Computed values

Si3B11 (space group Cm) / r2SCAN meta-GGA / formation energy ΔE_cp relative to the most competing phases 31 meV per atom / density of states at the Fermi level 0.20 per eV per atom
OsPt7BeSi3 (space group R3m), (01-15) surface / r2SCAN meta-GGA / γ_surf 1.97 J/m2
Sc8O7 (space group R-3m) / r2SCAN meta-GGA / r2SCAN pairing gap variation over the Fermi surface, with spin-orbit correction if any 46 % / r2SCAN London penetration depth λ_L in the clean limit, including any SOC correction 84 nm / clean-limit coherence length 12 nm / electron–phonon coupling constant times mean square phonon energy (r2SCAN, including any spin–orbit correction) 785 meV² / r2SCAN logarithmically averaged phonon energy ħω_log, with the spin-orbit coupling correction if any 16.8 meV
Zn2NiTi3O9(10-13) (space group P-3) / r2SCAN meta-GGA / γ_surf 1.09 J/m2